First-principles data

Formula, Case, Theory, Remark, Shortest bond from adsorbate N to surface In [Å], Largest change in F-N bond length on adsorption [Å]
"NF3 adsorbed on fluorinated bixbyite In2O3(111), with 3.4 bridging F per nm²", "coverage 0.56 per nm², intact", r2SCAN+rVV10, "at best metastable, as a reacted form is lower in r2SCAN+rVV10", 2.73, -0.028